First-principles data

When Be on Si's site next to Sc on Si's site in 4H-SiC (P63mc) (in its lowest form at each charge) is calculated with HSE (remark: not checked against measurements), the ΔE<sub>form</sub> at ε<sub>vol</sub> = -1.5% (hydrostatic), q = -2, E<sub>F</sub> at VBM is 169 meV, the ΔE<sub>form</sub> at ε<sub>vol</sub> = +1.5% (hydrostatic), q = -2, E<sub>F</sub> at VBM is -172 meV, the ΔE<sub>form</sub> (-2% biaxial strain, (001) plane, q = -2, E<sub>F</sub> at VBM) is 409 meV, the ΔE<sub>form</sub> (+2% biaxial strain, (001) plane, q = -2, E<sub>F</sub> at VBM) is -826 meV, the ΔE<sub>form</sub> (-1% strain, uniaxial stress ∥ [100], q = -2, E<sub>F</sub> at VBM, most stable orientation) is -23 meV and the ΔE<sub>form</sub> (+1% strain, uniaxial stress ∥ [100], q = -2, E<sub>F</sub> at VBM, most stable orientation) is -202 meV.
When CH<sub>3</sub>(ad) on a Mo(110) slab preloaded with 2.3 acac ligands per nm² (1.75 nm² cell, acac: acetylacetonate) is calculated with RPBE//rev-vdW-DF2 (remark: the same calculation in rev-vdW-DF2 missed its lab check on clean surfaces; the layer has a lower arrangement that the search missed; the clean surface's cell may differ in width), the adsorption energy difference from the bare surface (positive if weaker) is 0.26 eV.
We ran GGA-PBEsol on the band of the skeletal bend at Co bonded to six C and three Ru (mixed with the skeletal bend at Ru bonded to C, O and 9 Ru; one mode per cell) at the reacting site after the step CoCp(CO)2 → Co(C5H5)(CO)* + CO* on uncovered (0001) face of ruthenium (1.0 nm² cell) (remark: such values missed their lab check in r2SCAN+rVV10; the product may have lower forms) and found that its harmonic frequency ω is 461 cm^-1.
We ran r²SCAN on an In atom (with a share of the trapped electrons; neighbours O at 2.17, 2.21, 2.34, 2.51 and 2.58 Å; nearest metal In at 3.06 Å; 2.91 Å from the defect) at interstitial H (charge -1; as a hydroxyl; nearest metals In at 2.3 Å, Zn at 2.4 Å, In at 2.5 Å, In at 2.7 Å and In at 2.9 Å) in amorphous In-Ga-Zn oxide (In:Ga:Zn = 10:1:1) (remark: a learned potential made the glass; it may ionize in a larger cell; metals trap two of the electrons, and in HSE06 such forms are almost never as stable as charge +1; includes a lasting rearrangement of the glass) and found that its increase in s-electron count within the atomic sphere relative to the same atom without the defect is 0.15.
We ran HSE on W on Hf's site next to interstitial H in HfZrO4 (Pc) (polar orthorhombic phase, Hf and Zr in alternate (001) planes, charge -1, spin 1, about C1 symmetry, nucleus: H with 1 W at 1.70 Å and 1 Zr at 2.03 Å, part of the defect, 1.7 Å from the atom with the most spin) and found that its weakest principal component of the ¹H hyperfine interaction is -14.9 MHz, its middle principal ¹H HFC value by magnitude is -42.2 MHz and its strongest principal component of the ¹H hyperfine interaction is -48.7 MHz.
We ran PBEsol on HSE06 geometries on the complex formed by carbon incorporated on the oxygen sublattice and tin incorporated on the hafnium sublattice (C<sub>O</sub>–Sn<sub>Hf</sub>) in baddeleyite-type hafnium oxide (charge +1, spin 1/2, on the O site with 3 Hf at a mean 2.08 Å, about C1 symmetry) (remark: this charge is never the stable one) and found that its total net spin on carbon atoms is 0.63 electrons, its total net spin on hafnium atoms is 0.12 electrons, its total net spin on oxygen atoms is 0.26 electrons and its total net spin on tin atoms is -0.01 electrons.
We ran r2SCAN+rVV10//rev-vdW-DF2 on the reaction CH3CHCHC(CH3)O* → CH3CCHC(CH3)O* + H* on Al/Cu-terminated θ-CuAl2(101) (remark: not checked against measurements; the surface itself rearranges) and found that its surface reaction energy ΔE, each adsorbate in its own cell is 0.31 eV.
When Na on Be's site next to a vacancy of Be in wurtzite BeO (P63mc) (in the lowest form on its migration path) is calculated with GGA-PBEsol (remark: the pair may not be bound; not checked against measurements), the minimum eigenvalue of the elastic dipole tensor P(q = -3), electron chemical potential at the VBM (positive for a defect that expands the host) is 11.2 eV, the intermediate principal value of the elastic dipole tensor (positive = expansive) for charge state -3, Fermi level at the VBM is 32.9 eV and the largest elastic dipole eigenvalue at charge -3, Fermi energy at the valence-band maximum (positive if the lattice expands) is 33.4 eV.
We ran transition-state theory on PBEsol with r2SCAN+rVV10's prefactor on a single hydrogen adatom on a bare GaN(10-10) surface (remark: the same calculation in r2SCAN+rVV10 missed its lab check on barriers; the saddle lies beneath the surface) and found that its single-path hopping rate in the second most favourable direction at 25 °C is 3.9e-20 s⁻¹, its single-path hopping rate in the second most favourable direction at 100 °C is 1.4e-13 s⁻¹, its single-path hopping rate in the second most favourable direction at 250 °C is 4.3e-06 s⁻¹ and its single-path hopping rate in the second most favourable direction at 400 °C is 0.062 s⁻¹.
When an In atom (bonded to 3 N, and to O of the surface) of intact adsorbed In(NMe2)3 on OH-terminated amorphous InGaZnO<sub>4</sub> (6.9 OH nm⁻²) (coverage 0.86 per nm²) is calculated with r2SCAN ΔSCF on r2SCAN+rVV10 geometries (remark: not checked against measurements; one small patch, and a learned potential made the glass; the surface is metastable, as it has a lower form), the core-level In 3d5/2 binding-energy shift (relative to In bonded to 3 N in gaseous In(NMe2)3) is 0.06 eV, the initial-state part of the In 3d5/2 shift (relative to In bonded to 3 N in gaseous In(NMe2)3) is 1.02 eV and the final-state (screening) part of the In 3d5/2 shift (relative to In bonded to 3 N in gaseous In(NMe2)3) is -0.96 eV.
When P randomly substituted for Al in ruthenium aluminide (RuAl) (#221) (11.8 per 100 lattice sites, or 24% of the Al sites) is calculated with GGA-PBEsol, the density ρ is 8.30 g/cm3 and the volume change relative to the perfect crystal with the same number of lattice sites (uncertainty at least 0.5 percentage points) is -2.2 %.
We ran r2SCAN+rVV10//rev-vdW-DF2 on the reaction AlI* → Al* + I* on Al/Co-terminated CoAl(110) precovered with 6.6 O per nm² (0.91 nm² cell) (remark: the same calculation in rev-vdW-DF2 missed its lab check on clean surfaces' barriers; the energy of spin polarization is rev-vdW-DF2's; the slab's lower magnetic state isn't used; the clean surface's value is doubtful) and found that its difference in gas-referenced transition-state energy between the covered and clean surfaces (covered − clean) is -0.32 eV.
We ran r2SCAN+rVV10 on the band of the symmetric C-H stretch of CH3 bonded to N (2 modes per cell) at the reacting site before the step O-Hf(C5H5)(NMe2)(OH)* + H2O → O-Hf(C5H5)(OH)2* + HNMe2 (earlier: HfCp(NMe2)3 binds at O-H and loses NMe2 as HNMe2, then H2O replaces the grafted group's NMe2 with OH, releasing HNMe2) on α-cristobalite SiO<sub>2</sub>(101) slab bearing 4.9 single silanols (≡Si-OH) per square nanometer of surface (1.6 nm² cell) and found that its ⟨d⟩ of the stretching bonds is 1.100 Å and its longitudinal Cartesian force constant between the bonded atoms is 27.7 eV/Å².
We ran r²SCAN on a Zn atom (bonded to 4 O; 3.79 Å from the defect) at an O vacancy holding two H (charge 0; as two H on metals; the missing O was bonded to 1 In, 1 Ga and 2 Zn; nearest metals Zn at 1.9 Å, Zn at 2.0 Å, In at 2.2 Å, Ga at 2.3 Å and Ga at 3.6 Å) in amorphous In-Ga-Zn oxide (In:Ga:Zn = 1:4:1) (remark: not checked against measurements; a learned potential made the glass; includes a lasting rearrangement of the glass; with the core hole its sign may differ) and found that its initial-state Zn 1s core-level shift (CLS) from the mean Zn binding energy in the defect-free film is -0.15 eV and its initial-state contribution to the Zn 1s binding energy shift, referenced to the same atom with no defect present is -0.08 eV.
When an H on metal at an O vacancy holding one H (charge -1; with two electrons trapped on metals) in amorphous indium-zinc oxide (1:1 In:Zn) is calculated with r²SCAN (remark: such values missed their lab check, which had only other elements; a learned potential made the glass; most sites may ionize in a larger cell; some sites aren't minima in HSE06; most sites are probably less stable than at charge +1), the mean magnitude of the ²H quadrupolar coupling constant C_Q over 18 sites is 0.056 MHz, the lower end of the range of ²H C_Q magnitudes at 18 sites is 0.033 MHz, the max. absolute ²H QCC (C_Q, 18 sites) is 0.073 MHz, the standard deviation (1σ) of the magnitude of the ²H quadrupolar coupling constant C_Q over 18 sites is 0.013 MHz, the mean magnitude of the nuclear quadrupole coupling constant C_Q of ²H over the 3 sites bonded to 2 In is 0.064 MHz and the size of the quadrupole coupling C_Q of ²H, mean over the 4 sites where it's bonded to 1 In and 1 Zn is 0.058 MHz.
We ran transition-state theory on RPBE//r2SCAN+rVV10 on the reaction SiH4(g) + Cl* → SiH3* + HCl(g) (exchange with a surface group; the two bonds swap partners) at a surface Si atom on Cl-covered Si(111) (1.15 nm² cell) (remark: not checked against measurements; a lower path may exist) and found that its log10 reaction rate (s⁻¹ per free site, from the gas, 1 Torr, 400 °C) is -33.2, its log10 reaction rate (s⁻¹ per free site, from the gas, 1 Torr, 600 °C) is -24.8, its log10 reaction rate (s⁻¹ per free site, from the gas, 1 Torr, 800 °C) is -19.5 and its log10 reaction rate (s⁻¹ per free site, from the gas, 1 Torr, 1000 °C) is -15.8.